| Crystal | Case | Theory | Remark | Result |
|---|---|---|---|---|
| Ru2 cluster on H-terminated Si(111) (one H per top Si atom) | most stable isomer identified, with any surface reaction | rev-vdW-DF2 | the same calculation in r2SCAN+rVV10 missed its lab check; an atom lies within the surface; the lowest form lies wholly beneath the top layer; it reacts with the surface, and a lower structure may well be missing | E_b/n relative to isolated adatoms (positive = attractive) 0.42 eV; E_f/atom, referenced to the bulk metal 1.60 eV |
| 4-atom niobium nucleus on the clean GaAs(110) surface | lowest-energy geometry found, no chemical reaction with the support | rev-vdW-DF2 | the same calculation in r2SCAN+rVV10 missed its lab check; a much lower form counts as reacted only by a slightly stretched bond; a larger cell may hold a lower, longer shape; rests on an intact structure that is metastable against reacting with the surface; a cluster reacted with the surface in this method; the flat form isn't level | E_b/n relative to isolated adatoms (positive = attractive) 0.87 eV; E_f/atom, referenced to the bulk metal 1.53 eV; splitting energy into 2-atom + 2-atom adsorbed clusters 1.35 eV |
| Ti_5 on bare CoSi2(111) terminated by a Si-Co-Si trilayer | lowest-energy geometry found, no chemical reaction with the support | RPBE | the same calculation in r2SCAN+rVV10 missed its lab check; a larger cell may hold a lower, longer shape; the flat form may be barely stable, or a saddle; the flat form isn't level | E_b/n relative to isolated adatoms (positive = attractive) -1.12 eV; binding energy of one atom to the rest of the adsorbed cluster, relative to an isolated adatom (positive if bound) -2.03 eV; E_f/atom, referenced to the bulk metal -0.07 eV; per-atom atomization energy of the supported cluster, to free atoms and the bare surface 4.88 eV |
| a 5-atom Au cluster on Mo(110), with half a layer of O in threefold hollows (2×1) | lowest form found, unreacted with the surface | PBEsol | the same calculation in r2SCAN+rVV10 missed its lab check; a larger cell may hold a lower, longer shape | E_b/n relative to isolated adatoms (positive = attractive) 0.00 eV; binding energy of one atom to the rest of the adsorbed cluster, relative to an isolated adatom (positive if bound) -0.19 eV; E_f/atom, referenced to the bulk metal 0.49 eV; per-atom atomization energy of the supported cluster, to free atoms and the bare surface 3.25 eV; splitting energy into 3-atom + 2-atom adsorbed clusters -0.83 eV |
| a 4-atom Bi cluster on β-Si3N4(10-10) with 4.5 NH2 and 4.5 NH per nm² | lowest form found, unreacted with the surface | HSE06+D3(BJ)//r²SCAN+rVV10 | the same calculation in r2SCAN+rVV10 missed its lab check | E_b/n relative to isolated adatoms (positive = attractive) 1.87 eV; per-atom atomization energy of the supported cluster, to free atoms and the bare surface 2.37 eV; splitting energy into 2-atom + 2-atom adsorbed clusters 2.51 eV |
| 6-atom manganese nucleus on the clean TaC(100) surface | lowest-energy geometry found, no chemical reaction with the support | r²SCAN+rVV10 | this method missed its lab check | E_b/n relative to isolated adatoms (positive = attractive) 0.82 eV; binding energy of one atom to the rest of the adsorbed cluster, relative to an isolated adatom (positive if bound) 1.08 eV; per-atom atomization energy of the supported cluster, to free atoms and the bare surface 3.01 eV; splitting energy into 4-atom + 2-atom adsorbed clusters 0.99 eV; splitting energy into 3-atom + 3-atom adsorbed clusters 1.41 eV |
| Rh2 adsorbed on single-layer 1T-PtSe2 | lowest-energy geometry found, no chemical reaction with the support | HSE06+D3(BJ)//r²SCAN+rVV10 | the same calculation in r2SCAN+rVV10 missed its lab check; rests on an intact structure that is metastable against reacting with the surface | E_b/n relative to isolated adatoms (positive = attractive) 0.27 eV |
| In3 adsorbed on single-layer 1T-HfS2 | lowest-energy geometry found, no chemical reaction with the support | rev-vdW-DF2 | the same calculation in r2SCAN+rVV10 missed its lab check; a cluster fell apart in this method | E_b/n relative to isolated adatoms (positive = attractive) -0.15 eV; per-atom atomization energy of the supported cluster, to free atoms and the bare surface 2.19 eV |
| a 2-atom Pd cluster on bare cubic TaN(100), distorted | lowest form found, unreacted with the surface | PBEsol | the same calculation in r2SCAN+rVV10 missed its lab check; a soft, vacancy-free slab, unlike the real crystal | E_b/n relative to isolated adatoms (positive = attractive) 0.24 eV; binding energy of one atom to the rest of the adsorbed cluster, relative to an isolated adatom (positive if bound) 0.49 eV; E_f/atom, referenced to the bulk metal 0.85 eV; per-atom atomization energy of the supported cluster, to free atoms and the bare surface 3.60 eV |
| a 2-atom Ti cluster on hydroxylated α-Al2O3(0001), with 15.3 bridging OH per nm² | lowest form found, including any reaction with the surface | PBEsol | the same calculation in r2SCAN+rVV10 missed its lab check; includes the adatoms' reaction with the surface's H; it reacts with the surface, and a lower structure may well be missing | E_b/n relative to isolated adatoms (positive = attractive) -1.54 eV |
| 6-atom zinc nucleus on the clean MgO(100) surface | lowest-energy geometry found, no chemical reaction with the support | PBEsol | the same calculation in r2SCAN+rVV10 missed its lab check; a larger cell may hold a lower, longer shape | E_b/n relative to isolated adatoms (positive = attractive) 0.39 eV; binding energy of one atom to the rest of the adsorbed cluster, relative to an isolated adatom (positive if bound) 0.53 eV; E_f/atom, referenced to the bulk metal 1.00 eV; per-atom atomization energy of the supported cluster, to free atoms and the bare surface 0.58 eV; splitting energy into 4-atom + 2-atom adsorbed clusters 0.74 eV; splitting energy into 3-atom + 3-atom adsorbed clusters 1.02 eV |
| Mn cluster with 6 atoms on Rh(111) | lowest-energy geometry found, no chemical reaction with the support | r²SCAN+rVV10 | this method missed its lab check; the program warned about an electronic state; the slab's magnetism may be an artefact | E_b/n relative to isolated adatoms (positive = attractive) 0.16 eV; binding energy of one atom to the rest of the adsorbed cluster, relative to an isolated adatom (positive if bound) 0.26 eV; per-atom atomization energy of the supported cluster, to free atoms and the bare surface 3.88 eV; splitting energy into 4-atom + 2-atom adsorbed clusters 0.56 eV; splitting energy into 3-atom + 3-atom adsorbed clusters 0.37 eV |